## K2AlF6 [P-3m1], (11-20) surface, 11.2 Å film
DFT (r2SCAN) results
remark: doubtful: a missing or small moment may come from starting with too little spin, or none
density of states N(E) averaged over approximately EF ± 0.2 eV: 1.351 states/eV per atom